DFT results

orthorhombic NbTiSi2(1 0 0) surface (#71), 3.6-Å-thick slab by PET-OMat-S (machine-learned potential) -> specific surface energy 1.85 J/m^2
hexagonal Ga2Y(11-20) surface (#191), 8.5-Å-thick slab by optB88-vdW (remark: doubtful: it includes the strain energy of another functional's geometry) -> specific surface energy 1.29 J/m^2
B1 BaSe(0 0 1) surface, 9.9-Å-thick slab by WC (remark: doubtful: it includes the strain energy of another functional's geometry) -> specific surface energy 0.33 J/m^2
monoclinic SnCu2S3(0 1 0) surface, 5.6-Å-thick slab by PET-OMat-S (machine-learned potential) -> specific surface energy 0.40 J/m^2
rhombohedral SnPb4S2Se3(11-20) surface (#166), 4.3-Å-thick slab by GGA-PBEsol (remark: doubtful: it includes the strain energy of another functional's geometry) -> specific surface energy 0.33 J/m^2
B2 CsH(1 1 0) surface, 21.8-Å-thick slab by GGA-PBE -> specific surface energy 0.15 J/m^2
fcc Cu(1 1 1) surface, 10.3-Å-thick slab by LDA (remark: doubtful: it includes the strain energy of another functional's geometry) -> specific surface energy 1.83 J/m^2; vs measured: Cu (Fm-3m): mean surface energy = 1.78 J/m²
orthorhombic ZnMnTe2(0 0 1) surface (#58), 6.3-Å-thick slab by LDA -> specific surface energy 0.57 J/m^2
orthorhombic Ta2ZrC3(0 0 1) surface (#71), 4.8-Å-thick slab by GGA-PBE -> specific surface energy 3.82 J/m^2
orthorhombic AlBN2(0 1 0) surface (#26), 5.0-Å-thick slab by PET-OMAD-S+D3(BJ) (machine-learned potential) -> specific surface energy 3.12 J/m^2
trigonal Bi2Mg2Ca(11-20) surface (#164), 9.6-Å-thick slab by LDA (remark: doubtful: it includes the strain energy of another functional's geometry) -> specific surface energy 0.65 J/m^2
orthorhombic ordered GaAs0.8Sb0.2(1 0 0) surface (#44), 8.2-Å-thick slab by PBE+D3 (remark: doubtful: it includes the strain energy of another functional's geometry) -> specific surface energy 0.72 J/m^2